monoclinic lanthanum orthotantalate (No. 14), Sc_Ta center, on 1 of 4 sublattice sites | DFT (LDA) (remark: doubtful: it includes the strain energy of another functional's geometry) | substitution energy E_sub: 4.26 eV
ordered Cd0.25Zn0.75S0.5Te0.5 (No. 156), As_Te center (site 1 of 2), on 1 of 8 sublattice sites | DFT-r2SCAN | substitution energy E_sub: 1.01 eV
Ba1 Nb4 O6 (No. 123), Sn_Nb center (5-fold site), on 1 of 16 sublattice sites | r2SCAN+SOC | substitution energy E_sub: 3.52 eV
Al2TiO5 (dialuminium titanium pentaoxide) (No. 36), Si_Al center (site 1 of 2), on 1 of 12 sublattice sites | DFT-HSE06 (remark: doubtful: it includes the strain energy of another functional's geometry) | substitution energy E_sub: 1.90 eV
Ti3AlN2 (P63/mmc), Bi substituting for Ti (6-fold site), 1 in 24 | DFT-r2SCAN | substitution energy E_sub: 10.43 eV
Hf1 N5 Nb1 Zr3 (No. 107), F_N center (next to 4 Hf, 1 Nb and 1 Zr), on 1 of 25 sublattice sites | DFT-HSE06 (remark: doubtful) | substitution energy E_sub: 0.18 eV
Nb2 Pd1 (No. 129), Li_Pd center, on 1 of 8 sublattice sites | r2SCAN+D3(BJ)-ATM | substitution energy E_sub: 1.04 eV
C2 Hf3 N3 Zr2 (No. 8), B_C center (next to 3 Hf and 3 Zr), on 1 of 6 sublattice sites | DFT-r2SCAN | substitution energy E_sub: 1.07 eV
C15 NbCo2 (No. 227), Be_Co center, on 1 of 16 sublattice sites | DFT-r2SCAN | substitution energy E_sub: -0.81 eV
full-Heusler Co2FeAl, Cu_Co center, on 1 of 16 sublattice sites | DFT-HSE06 (remark: doubtful: it includes the strain energy of another functional's geometry) | substitution energy E_sub: -0.34 eV
SrNiSn3 (I4mm), Zr substituting for Sr, 1 in 5 | rev-vdW-DF2 (remark: doubtful: it includes the strain energy of another functional's geometry) | substitution energy E_sub: 2.29 eV
Co1 Ga1 Pd1 Ti1 (No. 216), Hg_Ga center, on 1 of 8 sublattice sites | DFT-r2SCAN (remark: doubtful: it includes the strain energy of another functional's geometry) | substitution energy E_sub: 1.44 eV